{"formula": "magnesium germanium phosphide", "sg": "I-42d, #122", "xc": "perturbation theory (r2SCAN)", "optical dielectric constant (AMSET input)": 8.4}
{"formula": "cadmium titanate", "sg": "Pna2_1, #33", "case": "(010) facet", "xc": "r2SCAN", "E_vac − E_VBM [eV]": 6.71}
{"formula": "InGeS3", "sg": "R-3, #148", "xc": "HSE06", "magnetic moment [μB per atom]": 0.00}
{"formula": "PbSiTe2", "sg": "Pm", "case": "(110) surface", "xc": "r2SCAN+rVV10", "specific surface energy [J m⁻²]": 0.26}
{"formula": "Zr2Ni", "sg": "I4/mcm, #140", "xc": "PBEsol", "bulk elastic modulus [GPa]": 130, "expt.": "bulk modulus 119 GPa (CuAl2 (C16) type, extrapolated to 0 K)"}
{"formula": "AgCdAlTe3", "sg": "I-42d", "case": "temperature: 300", "xc": "Boltzmann equation in PET-MAD, on a structure that the potential relaxed and DFT didn't", "average κL at room temperature (MLIP, BTE) [W/m·K]": 1.97, "isotopically pure mean κL at room temperature (MLIP, BTE) [W/m·K]": 1.98, "mean relative phonon linewidth at room temperature (BTE, machine-learning potential) [%]": 2.24, "coherence (tunnelling) conductivity normalised to total κL at room temperature (BTE, MLIP force constants) [%]": 7.12, "MLIP-BTE ratio of four-phonon to total scattering for heat-conducting modes at room temperature [%]": 16.9, "mean free path above which phonons carry half of the heat at room temperature (Boltzmann transport, machine-learned potential) [nm]": 79.8}
{"formula": "CaSc2O4", "sg": "Pnma", "xc": "HSE06", "magnetic moment [μB per atom]": 0.00}
{"formula": "CuZn2GaTe4", "sg": "I-42m, #121", "xc": "r2SCAN+rVV10", "static εr": 11.5}
{"formula": "Zn2GaO2N", "sg": "Cmc2_1, #36", "xc": "r2SCANh", "computed band gap [eV]": 2.40}
{"formula": "ordered Mg0.5Cd0.25Zn0.25O", "sg": "Pmn2_1, #31", "case": "temperature: 300", "xc": "HSE06", "κL,c (300 K, BTE, HSE06) [W/m·K]": 16.91}
{"formula": "silicon monotelluride", "sg": "Pnma, #62", "xc": "r2SCAN", "magnetic moment [μB per atom]": 0.00}
{"formula": "tin(II) tetrachloroaluminate", "sg": "C2/c, #15", "case": "(40-1) facet", "xc": "r2SCAN+rVV10", "specific surface energy [J m⁻²]": 0.12}